At the HISS level, the (100) surface of Ca2Pd2Cu [Immm] (4.2 Å film) (remark: doubtful: it includes the strain energy of another functional's geometry) shows a surface energy γ of 1.0 J/m^2.

At the MACE-MPA-0 (machine-learned potential) level, the (11-20) face of CsNaPH [P3m1] (10.2 Å thick film) shows a surface energy γ of 0.3 J/m^2.

According to PBEsol, the (110) face of HfZrMoZn [F-43m] (9.3 Å thick film) has a surface energy γ of 2.0 J/m^2.

At the MACE-MPA-0+D3(BJ) (machine-learned potential) level, the (11-20) face of Ba2AuN [R-3m] (10.0 Å thick film) shows a surface energy γ of 0.6 J/m^2.

At the HSE06 level, the (001) face of Sc3Zr2Co2 [C2/m] (7.4 Å thick film) (remark: doubtful: it includes the strain energy of another functional's geometry) shows a surface energy γ of 1.6 J/m^2.

According to PBEsol, the (11-20) surface of KBaSb [P63/mmc] (11.9 Å film) has a surface energy γ of 0.4 J/m^2.

At the PBEsol level, the (0001) face of Cu2Sn3 [P63/mmc] (18.8 Å thick film) shows a surface energy γ of 0.7 J/m^2.

At the r²SCAN+rVV10+SOC level, the (10-10) face of Zr3RuRh2 [P-3m1] (11.9 Å thick film) (remark: doubtful: it includes the strain energy of another functional's geometry) shows a surface energy γ of 2.1 J/m^2.

According to r²SCAN+D3(BJ), the (0001) face of Ca3Sn [P63/mmc] (5.6 Å thick film) has a surface energy γ of 0.9 J/m^2.

According to PBEsol, the (100) surface of Sr2Ir2Si [C2/c] (9.6 Å film) has a surface energy γ of 1.1 J/m^2.

At the r2SCAN level, the (11-20) face of U2AsN2 [P-3m1] (3.8 Å thick film) shows a surface energy γ of 1.3 J/m^2.

According to r2SCAN, the (110) face of Zr3Fe [P4/mmm] (6.8 Å thick film) (remark: doubtful: it includes the strain energy of another functional's geometry) has a surface energy γ of 1.6 J/m^2.

According to r2SCAN, the (010) face of Tl2HgSe2 [Pbam] (11.4 Å thick film) has a surface energy γ of 0.3 J/m^2.

According to HSE06, the (11-20) surface of Cd2Zn3Se5 [R3m] (6.1 Å film) has a surface energy γ of 0.3 J/m^2.

According to vdW-DF3-opt1, the (110) face of V2NiCu [P4/mmm] (8.8 Å thick film) (remark: doubtful: it includes the strain energy of another functional's geometry) has a surface energy γ of 2.7 J/m^2.

According to HSE06, the (100) face of ScIn3GaN5 [Imm2] (3.4 Å thick film) (remark: doubtful: it includes the strain energy of another functional's geometry) has a surface energy γ of 1.0 J/m^2.